Simulation summary

orthorhombic CuMg₂S₄Y [Cmcm, #63] / DFT (r2SCAN) / net magnetic moment 0.00 μB per atom
monoclinic B₂O₄Pb [P2/c, #13] / DFT (r2SCAN) / shear modulus 25 GPa / Young's modulus 65 GPa
NiAs-type BiNi [P6₃/mmc, #194] / DFT (r2SCAN) (remark: with spin-orbit coupling) / energy above competing phases 85 meV/atom
Cu5Sn4 [P1] / DFT (r2SCAN) / net magnetic moment 0.00 μB per atom
monoclinic As₇Te₂Zn₁₂ (401̄) [C2/m, #12] / DFT (r2SCAN) / work function 5.07 eV
cubic Be₄CuIr [F4̄3m, #216] / DFT (r2SCAN) / shear modulus 86 GPa / Young's modulus 224 GPa
hexagonal BOs₃P₂Zr₃ [P6̄2m, #189] / DFT-PBEsol / shear modulus 126 GPa / Young's modulus 324 GPa
tetragonal CNTa₂ (100) [I4₁/amd, #141] / DFT (r2SCAN) / surface energy 1.43 J/m²